{"compound": "•N≡Ga3 dangling bond with an added F, near the interface of Al2SiO5 on GaN(0001)", "system": "depth 1.2 Å in the GaN, N-polar (000-1) face against Al2SiO5, interface 2", "method": "HISS", "remark": "one site in one model; the site was built around H, so may be tight; a lower structure may be missing; not checked against measurements", "binding energy (positive if bound) relative to a free F atom (charge 0 before and after) [eV]": 2.45}
{"compound": "tin on the gallium site with added fluorine near the interface of a-HfO2 on a-InGaZnO4", "system": "6.2 Å from interface 1 on the amorphous InGaZnO4 side", "method": "HISS", "remark": "one site in one model; not checked against measurements", "binding energy (positive if bound) relative to a free F atom (Fermi level at the VBM of amorphous InGaZnO4) [eV]": 0.38, "binding energy (positive if bound) relative to a free F atom (Fermi level at mid-gap of amorphous InGaZnO4) [eV]": 2.16, "binding energy (positive if bound) relative to a free F atom (Fermi level at the CBM of amorphous InGaZnO4) [eV]": 3.93}
{"compound": "regular Si-Si bond plus added fluorine in the near-interface region of SiO2-covered Si(001) (model 2)", "system": "1.9 Å deep in Si, measured from interface 1", "method": "HSE06 hybrid DFT", "remark": "one site in one model; not checked against measurements", "binding energy (positive if bound) relative to a free F atom (charge +1 before and after) [eV]": 6.01, "binding energy (positive if bound) relative to a free F atom (charge 0 before and after) [eV]": 3.61, "binding energy (positive if bound) relative to a free F atom (Fermi level at the VBM of Si) [eV]": 4.67, "binding energy (positive if bound) relative to a free F atom (Fermi level at mid-gap of Si) [eV]": 4.11}